DFT results

r²SCAN+U gives KGe<sub>2</sub>V<sub>3</sub>O<sub>9</sub> (space group #194) a ρ<sub>calc</sub> of 3.90 g/cm^3 and a decomposition energy ΔE<sub>d</sub> (compound minus competing phases) of -12 meV/atom.
r²SCAN gives half-Heusler BiPdNd a ρ<sub>calc</sub> of 9.63 g/cm^3 and a decomposition energy ΔE<sub>d</sub> (compound minus competing phases) of -125 meV/atom.
Experimentally, Th2SbN2 (I4/mmm) has a density of 9.17 g/cm³ (U2N2Sb type, X-ray density). r²SCAN predicts that Th<sub>2</sub>SbN<sub>2</sub> (space group #139) has a ρ<sub>calc</sub> of 8.94 g/cm^3, a decomposition energy ΔE<sub>d</sub> (compound minus competing phases) of -27 meV/atom, a cohesive energy of the solid of 6.53 eV atom⁻¹ and a D(E<sub>F</sub>) of 0.17 per eV per atom.
Measurements on In2TiO5 (Pnma) find a density of 6.25 g/cm³ (measured density). r²SCAN predicts that In2TiO5 (space group Pnma) has a ρ<sub>calc</sub> of 6.23 g/cm^3, a decomposition energy ΔE<sub>d</sub> (compound minus competing phases) of 0 meV/atom and a cohesive energy of the solid of 5.36 eV atom⁻¹.